Simulation summary

Within r2SCAN+rVV10, an isolated slab with 8 metal-atom layers built from bulk P42/nmc ZrO₂ in the (112) orientation (indexed on a 3.6 × 3.6 × 5.2 Å cell, at -3% biaxial strain, bare) (remark: not checked against measurements) is found to have an energy of the bulk counterpart under the same strain above the strain-free bulk P21/c phase of 124.7 meV per cation. an isolated slab with 8 metal-atom layers built from bulk P42/nmc HfO₂ in the (112) orientation (indexed on a 3.6 × 3.6 × 5.2 Å cell, at -3% biaxial strain, bare) was studied in r2SCAN+rVV10 (remark: not checked against measurements), where its energy of the bulk counterpart under the same strain above the strain-free bulk P21/c phase equals 193.5 meV per cation.